Compound, Case, Functional, Remark, "Energy of adsorption, negative when adsorption is favorable [eV]"
SiMe3(NMe2) adsorbed on α-cristobalite SiO2(101) with 4.9 Si-CH3 per nm², "coverage 0.61 per nm², intact", r2SCAN+rVV10, not checked against measurements, -0.44
SiMe3Cl adsorbed on bare Al(111), "coverage 0.91 per nm², intact", r2SCAN+rVV10, this method missed its lab check, -0.38
BF₃ adsorbed on OH-terminated amorphous HfO₂ (6.7 OH nm⁻²), "coverage 0.84 per nm², intact", ωB97M-V//r2SCAN+rVV10, "not checked against measurements; one small patch, and a learned potential made the glass; a bond of the surface opens", -1.93
"hexafluorobutadiene adsorbed on Si(100)-(2×1), with one H on each dimer atom", "coverage 0.85 per nm², intact", ωB97M-V//r2SCAN+rVV10, "not checked against measurements; at best metastable, as a reacted form is lower in r2SCAN+rVV10", -0.37